compound & space group & system & functional & remark & theoretical part of the energy gap E$_{g}$ taken up by surface states [eV] & theoretical energy by which filled surface states extend into the bandgap [eV] & theoretical energy depth to which empty surface states extend into the bandgap [eV] \\
\hline
Be$_{6}$Zn$_{4}$Ge$_{3}$Si$_{7}$N$_{20}$ & No. 6 & - & a search for surface states (r2SCAN) & - & 0.14 & 0.05 & 0.08 \\
BaMg3Ga2Ge2O10Cl2 & P-1 & - & a search for surface states (r2SCAN) & - & 0.08 & 0.00 & 0.08 \\
ZrTe$_{3}$O$_{8}$ & No. 206 & face: (1 0 0), atoms: as cut & a search for surface states (r2SCAN) & - & 2.33 & 1.32 & 1.01 \\
PbSr$_{3}$Se$_{4}$ & No. 221 & face: (1 0 0), atoms: as cut & a search for surface states (r2SCAN+rVV10) & - & 0.20 & 0.20 & 0.00 \\
BeZnSe$_{2}$ & No. 122 & - & a search for surface states (r2SCAN+rVV10) & may differ on a face or cut of like energy & 0.12 & 0.00 & 0.12 \\
CuAlSeS & I212121 & - & a search for surface states (r2SCAN) & may differ on a face or cut of like energy & 0.00 & 0.00 & 0.00 \\